Calculations on Tb3Pd4In [Im-3m] with a learned potential, quasi-harmonic to first order, on a structure that the potential relaxed and DFT didn't yield a mean linear thermal expansion at 300 K by a learned potential of 16.1 10⁻⁶/K, a mean linear thermal expansion from 300 to 1000 K by a learned potential of 16.3 10⁻⁶/K, a mean Grüneisen parameter at 300 K by a learned potential of 2.39, a thermal pressure coefficient at 300 K by a learned potential of 4.86 MPa/K, a thermal expansion along a at 300 K by a learned potential of 16.1 10⁻⁶/K and a thermal expansion along b at 300 K by a learned potential of 16.1 10⁻⁶/K.
With r2SCAN with spin-orbit coupling, by independent particles and with the shift to HSE06's gap, we obtain for NaCuS [P63/mmc] (gap: HSE06, wavelength: 589, thickness: 500) a spread of the onset of absorption between polarisations with spin-orbit coupling of 2.58 eV, an absorption coefficient at 589 nm with spin-orbit coupling of 4.78 per μm, a limiting solar efficiency of a film 500 nm thick with spin-orbit coupling of 30.8 % and an electronic permittivity by independent particles with spin-orbit coupling of 5.71.
Calculations on Bi1 Cl2 F2 Rb1 [P2₁/m] with r2SCAN+rVV10 yield a static dielectric constant of 9.1.
With r2SCAN+rVV10, we obtain for gallium [R-3m] a magnetic moment of 0.00 μB per atom.